With r2SCAN+rVV10, we obtain for Cl6CoNi (#160) (remark: doubtful: it includes the strain energy of another functional's geometry) an energy relative to the P-31m order of 1.149 meV/atom.